Simulation summary

Calculations on a vertical MoxW1−xTe2 (x = 0.5)/WSSe heterostructure of monolayers with HSE06 with r2SCAN's spin-orbit shift yield a calculated E_g(WSSe) of 1.904 eV and a calculated E_g(Mo0.5W0.5Te2) of 1.286 eV.

With HSE06 with r2SCAN's spin-orbit shift, we obtain for a vertical gallium(II) sulfide/tungsten diselenide heterostructure of monolayers a calculated E_g(WSe2) of 1.720 eV and a calculated E_g(GaS) of 3.297 eV.

With HSE06 with r2SCAN's spin-orbit shift, we obtain for SnS2 on GaS a calculated E_g(GaS) of 3.297 eV and a calculated E_g(SnS2) of 2.457 eV.

Calculations on a vertical tin disulfide/bismuth triiodide heterostructure of monolayers with HSE06 with r2SCAN's spin-orbit shift yield a calculated E_g(BiI3) of 2.164 eV and a calculated E_g(SnS2) of 2.457 eV.

Calculations on Sb2Te3 on ZrSe3 with HSE06 with r2SCAN's spin-orbit shift yield a calculated E_g(ZrSe3) of 1.222 eV and a calculated E_g(Sb2Te3) of 0.718 eV.

With HSE06 with r2SCAN's spin-orbit shift, we obtain for HfSe2 on PtTeSe a calculated E_g(PtTeSe) of 1.131 eV and a calculated E_g(HfSe2) of 1.132 eV.

With HSE06 with r2SCAN's spin-orbit shift, we obtain for a vertical MoxW1−xS2 (x = 0.75)/HfSSe heterostructure of monolayers a calculated E_g(HfSSe) of 1.411 eV and a calculated E_g(Mo0.75W0.25S2) of 2.064 eV.

With HSE06 with r2SCAN's spin-orbit shift, we obtain for MoSTe on MoSSe a calculated E_g(MoSSe) of 1.938 eV and a calculated E_g(MoSTe) of 1.490 eV.